First-principles data

With PBEsol+DMFT at 600 K with a fixed double counting, we obtain for ZrCoSn (space group P-62m) a percentage of magnetic-ion-derived states at the poorer edge of the DMFT gap E_g, reported as 0 if E_g is zero or set by a wide band of 0.00 %.